Calculated properties

Formula, Symmetry, System, Theory, Remark, Result
TaS2, R-3m, -, HSE06+D3(BJ), "doubtful: the k-mesh, or the interpolation on it, may be too coarse", density of states N(E) averaged over approximately EF ± 0.2 eV 0.380 states/eV per atom
Ta2Ti2CN, Imm2, -, GGA-PBEsol, -, "density of states N(E) averaged over approximately EF ± 0.2 eV 0.492 states/eV per atom; Voigt–Reuss–Hill shear modulus 84.75 GPa; E_VRH 225.1 GPa; Drude ħω_p (rms average over x, y and z) 3.200 eV; ρ × λ (directional average) 17.69 10⁻¹⁶ Ω m²; ν_VRH 0.328"
MnIr₂, Cmmm, +3.6% uniaxial strain parallel to [010], PBEsol+SOC, -, density of states N(E) averaged over approximately EF ± 0.2 eV 0.955 states/eV per atom; largest local spin magnetic moment μ_spin 2.828 Bohr magnetons; magnitude of the largest atomic orbital magnetic moment 0.129 Bohr magnetons
Cd5Cu, Pmmm, on the lattice of Ag5Cu, HSE06, -, density of states N(E) averaged over approximately EF ± 0.2 eV 0.261 states/eV per atom
TiNbGe, Pmmn, -, GGA-PBEsol, -, "density of states N(E) averaged over approximately EF ± 0.2 eV 0.667 states/eV per atom; Voigt–Reuss–Hill shear modulus 55.07 GPa; E_VRH 147.6 GPa; Drude ħω_p (rms average over x, y and z) 3.933 eV; ρ × λ (directional average) 14.22 10⁻¹⁶ Ω m²; ν_VRH 0.340"
V3Fe, Pm-3n, "-2.25% biaxial strain in the (001) plane, other dimensions held", r2SCAN+rVV10, -, "density of states N(E) averaged over approximately EF ± 0.2 eV 0.717 states/eV per atom; strain energy per atom 23.42 meV atom⁻¹; average in-plane normal stress (+ tensile, − compressive) -14.54 GPa"
NbInSn, Cmcm, -, GGA-PBEsol, -, density of states N(E) averaged over approximately EF ± 0.2 eV 0.383 states/eV per atom; Voigt–Reuss–Hill shear modulus 64.07 GPa; E_VRH 162.3 GPa; ν_VRH 0.267; polycrystalline longitudinal sound velocity 4.757 km s⁻¹; transverse elastic wave velocity in the polycrystal 2.683 km s⁻¹
MnNiP4, P2/m, -, TM, -, density of states N(E) averaged over approximately EF ± 0.2 eV 0.147 states/eV per atom
PrIrSi, P4/nmm, -, GGA-PBEsol, -, density of states N(E) averaged over approximately EF ± 0.2 eV 1.889 states/eV per atom; spin polarization near the Fermi level 87.99 %; largest local spin magnetic moment μ_spin 1.958 Bohr magnetons; Voigt–Reuss–Hill shear modulus 53.59 GPa; E_VRH 136.0 GPa; C11 215.6 GPa
TiVW, P3m1, -, r²SCAN, -, "density of states N(E) averaged over approximately EF ± 0.2 eV 1.130 states/eV per atom; ⟨vF⟩ 2.926 10⁵ m/s; Drude ħω_p (rms average over x, y and z) 4.815 eV; basal-plane Drude plasma energy ħω_p 4.528 eV; ωp ∥ c 5.342 eV; ρ × λ (directional average) 7.872 10⁻¹⁶ Ω m²"
Nb₄Cu, Fmmm, -, HSE06, -, density of states N(E) averaged over approximately EF ± 0.2 eV 0.724 states/eV per atom
Fe₂Co, P-3m1, (0001) plane strained biaxially by +1.5%, LDA, -, density of states N(E) averaged over approximately EF ± 0.2 eV 0.573 states/eV per atom; spin polarization near the Fermi level -26.67 %; largest local spin magnetic moment μ_spin 2.627 Bohr magnetons
Ga₂AlNAs₂, P3m1, -, LDA, -, density of states N(E) averaged over approximately EF ± 0.2 eV 0.096 states/eV per atom
CaPdAg₄, F-43m, (111) plane strained biaxially by -1%, GGA-PBEsol, -, "density of states N(E) averaged over approximately EF ± 0.2 eV 0.261 states/eV per atom; strain energy per atom 1.920 meV atom⁻¹; average in-plane normal stress (+ tensile, − compressive) -1.708 GPa"
HfAg₅, P4/mmm, "(001)-plane biaxial strain: +2%, cell clamped out of plane", GGA-PBEsol, -, "density of states N(E) averaged over approximately EF ± 0.2 eV 0.556 states/eV per atom; strain energy per atom 10.11 meV atom⁻¹; average in-plane normal stress (+ tensile, − compressive) 4.338 GPa"
ZrSi2, P6/mmm, -, mBEEF, -, density of states N(E) averaged over approximately EF ± 0.2 eV 0.501 states/eV per atom; ⟨vF⟩ 7.587 10⁵ m/s; total energy with respect to the Cmcm structure 373.3 meV atom⁻¹